Computed values

| compound | case | theory | remark | average O-Ta ICOHP for added O bonded to 2 Ta (at least one of them more than 0.6 Å above the O) [eV] | average O-Ta bond order (ICOBI) for added O bonded to 2 Ta (at least one of them more than 0.6 Å above the O) |
|---|---|---|---|---|---|
| initially bare cubic TaN(100), after adsorbing 20.8 O per nm² | 0.77 nm² cell | r²SCAN+rVV10 | a rebuilt layer, which a real surface needn't reach; from a provisional projection; r2SCAN+rVV10's magnetism here may be an artefact; the slab may be too thin; the starting surface has a lower form | -7.50 | 0.95 |